{"formula": "Al3In2P2Sb3", "sg": "Imm2", "xc": "LDA", "remark": "doubtful: it includes the strain energy of another functional's geometry", "enthalpy of mixing ΔH_mix from the Imm2 end members In5P2Sb3 and Al5P2Sb3 [meV per atom]": -4.740}
{"formula": "monoclinic AlIn4P2Sb3", "sg": "Cm, monoclinic", "xc": "GGA-PBEsol", "enthalpy of mixing ΔH_mix from the Imm2 end members In5P2Sb3 and Al5P2Sb3 [meV per atom]": 10.24}